Compound  Case  Theory  Remark  Result
amorphous In-Ga-Zn oxide (In:Ga:Zn = 3:1:1)  In atom (neighbours O at 2.10, 2.13, 2.15, 2.17 and 2.44 Å; nearest metal Zn at 2.90 Å; 2.28 Å from the defect) at an O vacancy (charge +2; the missing O was bonded to 4 In; nearest metals In at 2.3 Å, In at 2.4 Å, In at 2.5 Å, In at 2.6 Å and In at 3.6 Å)  LAK ΔSCF on r2SCAN geometries  not checked against measurements; a learned potential made the glass; without the cell's charged background, about 0.2 eV higher per unit of positive charge  In 3d core-level shift (CLS) from the mean In binding energy in the pristine film 0.80 eV
InGaZnO4 in a low-density amorphous state at 4.75 g/cm³  In atom (neighbours O at 2.05, 2.06, 2.07 and 2.11 Å; nearest metal Ga at 2.89 Å; 2.97 Å from the defect) at an O vacancy (charge +2; the missing O was bonded to 2 In and 2 Zn; nearest metals Zn at 1.9 Å, Zn at 2.3 Å, In at 2.3 Å, In at 3.0 Å and Zn at 3.3 Å)  r2SCAN ΔSCF  not checked against measurements; a learned potential made the glass; the structure isn't a minimum in HSE06; includes a lasting rearrangement of the glass; without the cell's charged background, about 0.2 eV higher per unit of positive charge  In 3d core-level shift (CLS) from the mean In binding energy in the pristine film 0.04 eV
amorphous In-Ga-Zn oxide (In:Ga:Zn = 3:1:2)  In atom (neighbours O at 2.02, 2.09, 2.14 and 2.21 Å; H at 1.81 Å; nearest metal Zn at 3.01 Å; 1.81 Å from the defect) at an O vacancy holding two H (charge +2; as one H on metal and a hydroxyl; the missing O was bonded to 4 In; nearest metals In at 2.0 Å, In at 2.2 Å, In at 2.3 Å, In at 2.5 Å and Ga at 3.5 Å)  LAK ΔSCF on r2SCAN geometries  not checked against measurements; a learned potential made the glass; includes a lasting rearrangement of the glass; without the cell's charged background, about 0.2 eV higher per unit of positive charge  In 3d core-level shift (CLS) from the mean In binding energy in the pristine film 0.16 eV
amorphous-phase In2O3  In atom (neighbours O at 2.08, 2.09, 2.12, 2.20 and 2.46 Å; nearest metal In at 3.26 Å; 3.09 Å from the defect) at interstitial H (charge +1; as a hydroxyl; nearest metals In at 2.9 Å, In at 2.9 Å, In at 2.9 Å, In at 3.1 Å and In at 3.1 Å)  HSE06 ΔSCF on r2SCAN geometries  not checked against measurements; a learned potential made the glass; without the cell's charged background, about 0.2 eV higher per unit of positive charge  In 3d core-level shift (CLS) from the mean In binding energy in the pristine film 0.30 eV
a-InGaO (In:Ga = 2:1)  In atom (neighbours O at 2.16, 2.20, 2.24, 2.24 and 2.27 Å; H at 1.90 Å; nearest metal In at 3.27 Å; 1.9 Å from the defect) at an O vacancy holding two H (charge +2; as one H on metal and a hydroxyl; the missing O was bonded to 4 In; nearest metals In at 2.1 Å, In at 2.2 Å, In at 2.3 Å, In at 2.6 Å and In at 3.6 Å)  LAK ΔSCF on r2SCAN geometries  not checked against measurements; a learned potential made the glass; without the cell's charged background, about 0.2 eV higher per unit of positive charge  In 3d core-level shift (CLS) from the mean In binding energy in the pristine film 0.12 eV
c-silicon  Te_Si–In_Si center, charge +1, atom: In with 3 Si at 2.49 Å and 1 Te at 2.85 Å, part of the defect  PBEsol ΔSCF on r2SCAN geometries  such values missed their lab check, which had only other elements; one k-point can split like atoms by about 0.3 eV  In 3d core-level binding energy shift relative to substitutional In on the Si site in charge state -1 1.06 eV
a-InZnO (In:Zn = 1:1)  In atom (neighbours O at 2.05, 2.13, 2.14, 2.25, 2.36 and 2.41 Å; nearest metal Zn at 2.92 Å), defect-free, quenched sample 1  LAK ΔSCF on r2SCAN geometries  not checked against measurements; a learned potential made the glass  In 3d core-level shift (CLS) from the mean In binding energy in the pristine film -0.18 eV
amorphous In-Ga-Zn oxide (In:Ga:Zn = 2:1:1)  metal atom (of those within 4 Å) whose 1s level changes most at interstitial H (charge +1)  HSE06 ΔSCF on r2SCAN geometries  not checked against measurements; a learned potential made the glass; without the cell's charged background, about 0.2 eV higher per unit of positive charge; some sites include a lasting rearrangement of the glass  ΔEB(In 3d) relative to the In average in the defect-free film (mean of 17 sites where the atom is In) 0.22 eV; minimum In 3d core-level binding-energy shift over 17 In sites (relative to the In mean in the defect-free film) -0.20 eV; In 3d core-level binding energy shift relative to the In average in the defect-free film (maximum over 17 sites where the atom is In) 0.69 eV; mean shift in In 3d core-electron binding energy (ΔCEBE) across the 9 sites whose first coordination shell is 5 O, measured from the In average in the defect-free film 0.28 eV; mean shift in In 3d core-electron binding energy (ΔCEBE) across the 8 sites whose first coordination shell is 6 O, measured from the In average in the defect-free film 0.16 eV
amorphous In-Ga-Zn oxide (In:Ga:Zn = 1:2:1)  In atom (neighbours O at 2.08, 2.08, 2.14, 2.19 and 2.20 Å; nearest metal Ga at 3.23 Å), defect-free, quenched sample 3  HSE06 ΔSCF on r2SCAN geometries  not checked against measurements; a learned potential made the glass  In 3d core-level shift (CLS) from the mean In binding energy in the pristine film 0.37 eV
a-Al2O3/a-In3GaZn2O8 stack  In atom (bonded to 5 O at 2.06 to 2.33 Å; 2.2 Å from the defect's centre; 1.1 Å into the amorphous In3GaZn2O8 from the interface) at an O vacancy with added 2 H (charge +4; 0.3 Å into the amorphous In3GaZn2O8 from the interface) in a stack  r2SCAN ΔSCF on HSE06 geometries  atoms' shifts narrowly missed their lab check; one small model of the interface; includes a wider rearrangement of the stack; the passivant doesn't stay bonded at the defect; a lower structure may be missing  change in the same atom's In 3d binding energy on introducing the defect 0.44 eV
a-InGaO (In:Ga = 1:1)  metal with a share of the trapped electrons at an O vacancy holding one H (charge -1; with two electrons trapped on metals)  HSE06 ΔSCF on r2SCAN geometries  not checked against measurements; a learned potential made the glass; without the cell's charged background, about 0.2 eV higher per unit of positive charge; some sites may ionize in a larger cell; most sites are probably less stable than at charge +1  mean shift in In 3d core-electron binding energy (ΔCEBE) across the 4 sites whose first coordination shell is 4 O, measured from the In average in the defect-free film -0.72 eV; mean shift in In 3d core-electron binding energy (ΔCEBE) across the 4 sites whose first coordination shell is 5 O, measured from the In average in the defect-free film -0.58 eV
amorphous multicomponent oxide with In, Ga and Zn cations in a mole ratio of 2:2:1  In atom (neighbours O at 2.12, 2.13, 2.18, 2.20 and 2.34 Å; H at 1.86 Å; nearest metal In at 3.04 Å; 1.86 Å from the defect) at interstitial H (charge -1; as H on metal; nearest metals In at 1.9 Å, In at 2.0 Å, Ga at 2.6 Å, Ga at 3.1 Å and In at 3.1 Å)  HSE06 ΔSCF on r2SCAN geometries  not checked against measurements; a learned potential made the glass; usually not the lowest form at this charge; without the cell's charged background, about 0.2 eV higher per unit of positive charge  In 3d core-level shift (CLS) from the mean In binding energy in the pristine film -0.26 eV
amorphous In-Ga-Zn oxide (In:Ga:Zn = 4:1:1)  In atom (neighbours O at 2.12, 2.12, 2.15, 2.30, 2.33 and 2.42 Å; nearest metal In at 3.18 Å; 2.7 Å from the defect) at interstitial H (charge +1; as a hydroxyl; nearest metals In at 2.6 Å, Zn at 2.6 Å, In at 2.7 Å, In at 2.8 Å and Ga at 3.2 Å)  HSE06 ΔSCF on r2SCAN geometries  not checked against measurements; a learned potential made the glass; without the cell's charged background, about 0.2 eV higher per unit of positive charge  In 3d core-level shift (CLS) from the mean In binding energy in the pristine film 0.54 eV
a-HfO2/a-InGaZnO4 stack  In atom (bonded to 5 O at 2.06 to 2.28 Å; 4.1 Å from the defect's centre; 2.5 Å into the amorphous InGaZnO4 from the interface) at an O vacancy with added H (charge +3; 0.2 Å into the amorphous InGaZnO4 from the interface) in a stack  PBEsol ΔSCF on HSE06 geometries  atoms' shifts narrowly missed their lab check; one small model of the interface; includes a wider rearrangement of the stack; atoms move off their sites; the passivant doesn't stay bonded at the defect  change in the same atom's In 3d binding energy on introducing the defect 0.19 eV; In 3d binding-energy shift excluding final-state screening, vs. the same atom with no defect 0.15 eV; final-state (screening) contribution to the In 3d binding energy shift relative to the same atom in the defect-free structure 0.04 eV
amorphous multicomponent oxide with In, Ga and Zn cations in a mole ratio of 10:1:1  nearest metal to an H on metal at an O vacancy holding one H (charge +1)  HSE06 ΔSCF on r2SCAN geometries  not checked against measurements; a learned potential made the glass; without the cell's charged background, about 0.2 eV higher per unit of positive charge  ΔEB(In 3d) relative to the In average in the defect-free film (mean of 11 sites where the atom is In) 0.33 eV; minimum In 3d core-level binding-energy shift over 11 In sites (relative to the In mean in the defect-free film) 0.14 eV; In 3d core-level binding energy shift relative to the In average in the defect-free film (maximum over 11 sites where the atom is In) 0.69 eV; mean In 3d binding-energy shift of the 7 sites coordinated by 4 O and 1 H, referenced to the mean for In in the defect-free film 0.25 eV; mean In 3d binding-energy shift of the 3 sites coordinated by 5 O and 1 H, referenced to the mean for In in the defect-free film 0.38 eV
a-InZnO (In:Zn = 2:1)  random atom, defect-free  r2SCAN ΔSCF  not checked against measurements; a learned potential made the glass  avg. ΔBE(In 3d) (4 sites, vs. mean In BE of the defect-free film) -0.10 eV; Eb(In 3d, lowest of 4 sites) − Eb(In 3d, defect-free film mean) -0.26 eV; In 3d binding energy minus its mean over In atoms in the defect-free film, highest of 4 sites 0.04 eV; 1σ spread of the In 3d core-level binding-energy shift over 4 sites 0.12 eV; avg. ΔBE(O 1s) (16 sites, vs. mean O BE of the defect-free film) 0.00 eV; Eb(O 1s, lowest of 16 sites) − Eb(O 1s, defect-free film mean) -0.53 eV
amorphous multicomponent oxide with In, Ga and Zn cations in a mole ratio of 4:2:3  In atom (with a share of the trapped electrons; neighbours O at 2.08, 2.11 and 2.13 Å; nearest metal Zn at 2.63 Å; 3.43 Å from the defect) at interstitial H (charge -1; as a hydroxyl; nearest metals Zn at 2.3 Å, Zn at 2.3 Å, Zn at 2.5 Å, In at 2.7 Å and In at 3.1 Å)  HSE06 ΔSCF on r2SCAN geometries  not checked against measurements; a learned potential made the glass; it may ionize in a larger cell; metals trap two of the electrons, and in HSE06 such forms are almost never as stable as charge +1; without the cell's charged background, about 0.2 eV higher per unit of positive charge  In 3d core-level shift (CLS) from the mean In binding energy in the pristine film -1.01 eV
a-InZnO (In:Zn = 5:1)  metal atom (of those within 4 Å) whose 1s level changes most at interstitial H (charge +1)  LAK ΔSCF on r2SCAN geometries  not checked against measurements; a learned potential made the glass; without the cell's charged background, about 0.2 eV higher per unit of positive charge  ΔEB(In 3d) relative to the In average in the defect-free film (mean of 5 sites where the atom is In) 0.24 eV; minimum In 3d core-level binding-energy shift over 5 In sites (relative to the In mean in the defect-free film) 0.16 eV; In 3d core-level binding energy shift relative to the In average in the defect-free film (maximum over 5 sites where the atom is In) 0.37 eV
a-InZnO (In:Zn = 1:5)  In atom (with a share of the trapped electrons; neighbours O at 2.17, 2.22 and 2.27 Å; nearest metal Zn at 2.80 Å; 4.38 Å from the defect) at interstitial H (charge -1; as a hydroxyl; nearest metals Zn at 2.4 Å, Zn at 2.4 Å, Zn at 2.6 Å, Zn at 2.8 Å and Zn at 2.9 Å)  HSE06 ΔSCF on r2SCAN geometries  not checked against measurements; a learned potential made the glass; it may ionize in a larger cell; metals trap two of the electrons, and in HSE06 such forms are almost never as stable as charge +1; includes a lasting rearrangement of the glass; without the cell's charged background, about 0.2 eV higher per unit of positive charge  In 3d core-level shift (CLS) from the mean In binding energy in the pristine film -0.46 eV
amorphous multicomponent oxide with In, Ga and Zn cations in a mole ratio of 2:1:2  In atom (with a share of the trapped electrons; neighbours O at 2.11, 2.14, 2.18, 2.22 and 2.43 Å; nearest metal In at 2.79 Å; 3.56 Å from the defect) at an O vacancy holding one H (charge -1; as H on metal; the missing O was bonded to 1 In, 1 Ga and 1 Zn; nearest metals Ga at 1.9 Å, Zn at 1.9 Å, In at 2.2 Å, In at 3.5 Å and Ga at 3.5 Å)  HSE06 ΔSCF on r2SCAN geometries  not checked against measurements; a learned potential made the glass; it may ionize in a larger cell; metals trap two of the electrons, and in HSE06 such forms are almost never as stable as charge +1; without the cell's charged background, about 0.2 eV higher per unit of positive charge  In 3d core-level shift (CLS) from the mean In binding energy in the pristine film -0.68 eV
amorphous multicomponent oxide with In, Ga and Zn cations in a mole ratio of 1:1:2  In atom (with a share of the trapped electrons; neighbours O at 2.11, 2.21, 2.31 and 2.52 Å; nearest metal Ga at 2.56 Å; 3.98 Å from the defect) at interstitial H (charge -1; as a hydroxyl; nearest metals Ga at 2.5 Å, In at 2.7 Å, Ga at 2.8 Å, In at 3.0 Å and Zn at 3.1 Å)  r2SCAN ΔSCF  not checked against measurements; a learned potential made the glass; the structure isn't a minimum in HSE06; metals trap two of the electrons, and in HSE06 such forms are almost never as stable as charge +1; includes a lasting rearrangement of the glass; without the cell's charged background, about 0.2 eV higher per unit of positive charge  In 3d core-level shift (CLS) from the mean In binding energy in the pristine film 0.01 eV
amorphous multicomponent oxide with In, Ga and Zn cations in a mole ratio of 3:2:1  In atom (with a share of the trapped electrons; neighbours O at 2.05, 2.10 and 2.24 Å; nearest metal Ga at 2.62 Å; 2.09 Å from the defect) at an O vacancy holding one H (charge -1; as H on metal; the missing O was bonded to 2 In, 1 Ga and 1 Zn; nearest metals Ga at 2.1 Å, In at 2.1 Å, Zn at 2.4 Å, In at 2.5 Å and In at 3.6 Å)  r2SCAN ΔSCF  not checked against measurements; a learned potential made the glass; metals trap two of the electrons, and in HSE06 such forms are almost never as stable as charge +1; includes a lasting rearrangement of the glass; without the cell's charged background, about 0.2 eV higher per unit of positive charge  In 3d core-level shift (CLS) from the mean In binding energy in the pristine film -0.08 eV
a-InZnO (In:Zn = 1:2)  In atom (neighbours O at 2.06, 2.11, 2.14, 2.17 and 2.20 Å; nearest metal Zn at 2.99 Å; 2.36 Å from the defect) at an O vacancy (charge +2; the missing O was bonded to 3 In and 2 Zn; nearest metals Zn at 2.2 Å, In at 2.4 Å, In at 2.4 Å, Zn at 2.4 Å and In at 2.6 Å)  r2SCAN ΔSCF  not checked against measurements; a learned potential made the glass; without the cell's charged background, about 0.2 eV higher per unit of positive charge  In 3d core-level shift (CLS) from the mean In binding energy in the pristine film 0.20 eV
amorphous multicomponent oxide with In, Ga and Zn cations in a mole ratio of 1:1:4  In atom (neighbours O at 2.07, 2.10, 2.15, 2.21 and 2.21 Å; nearest metal Zn at 3.04 Å), defect-free, quenched sample 2  LAK ΔSCF on r2SCAN geometries  not checked against measurements; a learned potential made the glass  In 3d core-level shift (CLS) from the mean In binding energy in the pristine film 0.10 eV